Computed values

GGA-PBEsol gives the (001) surface of γ-MnO2 [C2/m] (19.6 Å film) (remark: not the ground state) an ionization potential of 6.68 eV.

GGA-PBEsol predicts that the (110) orthorhombic SrScAgSSe2 surface [Cmcm, no. 63] (3.8 Å film) has an ionization potential of 4.81 eV.

HSE06 hybrid DFT predicts that the (100) monoclinic K2MgGeS4 surface [C2, no. 5] (3.5 Å film) has an ionization potential of 6.16 eV.

r2SCAN+D3(BJ) predicts that a sheet of NaH3O2 [Pbca] (2 layers) has an ionization potential of 5.83 eV.

HSE06@PBE predicts that a nanosheet of 4H-plumbous iodide [P63mc, no. 186] (1 layer) has an ionization potential of 6.82 eV.

r2SCAN meta-GGA gives the (110) orthorhombic Cs2Te3 surface [Cmc21, no. 36] (13.7 Å film) an ionization potential of 4.10 eV.

HSE06 hybrid DFT predicts that the (11-20) rhombohedral Hg4ZnSe2Te3 surface [R3m, no. 160] (8.9 Å film) has an ionization potential of 5.56 eV.

r2SCAN meta-GGA predicts that the (010) monoclinic Ga3Al2PAs4 surface [Cm, no. 8] (8.0 Å film) has an ionization potential of 5.47 eV.

SOGGA predicts that the (010) surface of ZnInGeAs3 [Cm] (4.1 Å film) has an ionization potential of 5.05 eV.

HSEsol gives the (010) orthorhombic Hg3STe2 surface [Imm2, no. 44] (13.4 Å film) an ionization potential of 5.33 eV.

HSE06 hybrid DFT predicts that the (11-20) trigonal Ge3SeTe2 surface [P3m1, no. 156] (6.1 Å film) has an ionization potential of 5.29 eV.

r2SCAN meta-GGA predicts that the (311) fluorite neptunia surface (8.0 Å film) (remark: doubtful: the cell isn't fully relaxed) has an ionization potential of 3.51 eV.